Simulation summary

[r2SCAN] ZnCdH4F8 (space group F222) (remark: doubtful: two programs disagree under PBEsol): directional harmonic mean hole mass ⟨1/mh*⟩⁻¹ = 2.767 m0